{"formula": "NiHfP2", "sg": "P4/nmm", "case": "Co substituting for Ni, 1 in 8", "xc": "DFT (LDA)", "remark": "doubtful: it includes the strain energy of another functional's geometry", "substitutional energy [eV]": 0.2}
{"formula": "K2TaRuO6 (potassium tantalum ruthenium oxide)", "sg": "Fm-3m", "case": "Nb-for-Ta substitution (NbTa), 1 in 4", "xc": "TM", "remark": "not the ground state; doubtful: it includes the strain energy of another functional's geometry", "substitutional energy [eV]": 0.4}
{"formula": "intermetallic Ba2Zn6Sn3", "sg": "P31m", "case": "Cs-for-Ba substitution (CsBa), 1 in 6", "xc": "DFT-r2SCAN", "substitutional energy [eV]": 1.9}
{"formula": "NbV4B6 (niobium vanadium boride)", "sg": "Cmmm", "case": "Fe-for-vanadium substitution (Fe_V) (site 2 of 2), 1 in 16", "xc": "DFT-r2SCAN", "remark": "doubtful: it includes the strain energy of another functional's geometry", "substitutional energy [eV]": 1.8}
{"formula": "LiRaAgAs2 (lithium radium silver arsenide)", "sg": "I-4m2", "case": "Sb-for-As substitution (SbAs), 1 in 10", "xc": "DFT-PBEsol", "substitutional energy [eV]": 0.2}
{"formula": "TaSi2 (tantalum silicide)", "sg": "P3_212", "case": "Pb-for-Ta substitution (PbTa), 1 in 9", "xc": "DFT-r2SCAN", "substitutional energy [eV]": 6.7}
{"formula": "MgYCuP2 (magnesium yttrium copper phosphide)", "sg": "P3m1", "case": "In-for-Mg substitution (InMg), 1 in 9", "xc": "DFT-HSE06", "remark": "doubtful", "substitutional energy [eV]": 2.0}
{"formula": "lithium niobate-type MgTiO3", "case": "Ir-for-Mg substitution (IrMg), 1 in 8", "xc": "DFT-r2SCAN", "substitutional energy [eV]": 7.1}
{"formula": "InSbO3", "case": "Ge-for-In substitution (GeIn) in a sheet, 1 in 6", "xc": "DFT-r2SCAN", "substitutional energy [eV]": 2.3}
{"formula": "HfZr2C3 (hafnium zirconium carbide)", "sg": "I4/mmm", "case": "P-for-C substitution (PC) (next to 4 Hf and 2 Zr), 1 in 15", "xc": "DFT-HSE06", "remark": "doubtful: it includes the strain energy of another functional's geometry", "substitutional energy [eV]": -0.1}
{"formula": "2H-MoS2", "sg": "P6_3/mmc", "case": "Li-for-Mo substitution (LiMo), 1 in 8", "xc": "r²SCAN+rVV10", "substitutional energy [eV]": 4.6}
{"formula": "SrPd3P (strontium palladium phosphide)", "sg": "Pm", "case": "Se-for-P substitution (SeP), 1 in 6", "xc": "PET-OMat-S (machine-learned potential)", "substitutional energy [eV]": 0.8}
{"formula": "ordered Ti2Sn0.5Si0.5N", "sg": "P-6m2", "case": "C-for-N substitution (CN), 1 in 8", "xc": "vdW-DF3-opt1", "remark": "doubtful: it includes the strain energy of another functional's geometry", "substitutional energy [eV]": 1.7}
{"formula": "ordered Ta0.5Nb0.5FeB", "sg": "Amm2", "case": "Ru-for-Fe substitution (RuFe) (next to 1 B, 4 Fe, 1 Nb and 4 Ta), 1 in 10", "xc": "DFT-r2SCAN", "substitutional energy [eV]": -0.3}
{"formula": "IrPdNi2Si2 (iridium palladium nickel silicide)", "sg": "P4mm", "case": "Al-for-Si substitution (AlSi) (next to 1 Ir, 4 Ni and 4 Pd), 1 in 8", "xc": "DFT-HSE06", "remark": "doubtful: it includes the strain energy of another functional's geometry", "substitutional energy [eV]": 0.5}
{"formula": "intermetallic CaAg2In5", "sg": "Immm", "case": "Cu-for-Ag substitution (CuAg), 1 in 6", "xc": "DFT (LDA)", "remark": "doubtful: it includes the strain energy of another functional's geometry", "substitutional energy [eV]": 0.3}